First-principles data

## BaLaBiH8 (C2)
MACE-MPA-0 (machine-learned potential) results
remark: without LO-TO splitting
highest-frequency Γ mode without LO–TO splitting: 1187 1/cm

## CaTiO3 (Amm2)
WC results
directionally averaged hole effective mass (harmonic mean): 1.316 m0